DFT results

[PBEsol] Pt4Pd3 (space group Immm), (010) face, 7.8 Å thin film: calculated band gap = 0.0 eV